DFT results

r²SCANh gives Nd₄CdS₅F₄ [No. 129] (remark: 4f levels left out) a theoretical minimum direct band gap of 2.08 eV.

HSE06 gives TaS₂Cl₂ [No. 2] a theoretical band-gap energy of 2.40 eV.

r2SCAN predicts that Rh₂Ge [No. 62] has a D_calc of 11.08 g/cc, an energy relative to competing phases of -38 meV per atom, an energy of cohesion of 5.39 eV/atom and an electronic DOS g(EF) of 0.79 per eV per atom. As measured, it has a density of 11.4 g/cm³ (experimental, not X-ray).

r²SCAN+rVV10 predicts that the (011̄8) surface of ZnAlAsSe [No. 160] has a specific surface energy of 0.78 J/m^2.

r²SCAN+rVV10 predicts that Ba₂Ca(O₂)₃ [No. 14] has a magnetization M of 0.00 Bohr magnetons per atom.

r2SCAN predicts that LaPrAl₄ [No. 216] (remark: 4f moments left out) has a magnetization M of 0.00 Bohr magnetons per atom.

HSE (33% exact exchange) defect energies in mass action gives SnSe (dopant: Na, doping density: 10^17.5/cm³, growth: 520 °C at anion share 1) (remark: in holes, at the solubility limit) a log10 of the doping limit in cm⁻³ of 19.68.

DD-r²SCANH predicts that AlB₂N₃ [No. 189] has an excess of the smallest direct bandgap over the fundamental bandgap at the DD-r2SCANH level of 0.00 eV.

r2SCAN gives YZr₂AlN [No. 63] a magnetization M of 0.00 Bohr magnetons per atom.

r2SCAN gives K2Zn3O4 [C2/c] an atomic volume of 14.5 Å^3/atom.

r²SCAN+rVV10 predicts that the (0001) surface of LiBiMgCl₆ [No. 146] (against: GaAs) has an ionization potential (semilocal DFT) of 7.86 eV and an E_vac − E_CBM (semilocal DFT) of 3.79 eV.

r²SCAN+rVV10 gives a neutral chlorine-site vacancy in TlInCl₂ [No. 225] a vacancy-induced change in total magnetic moment of 1 μB.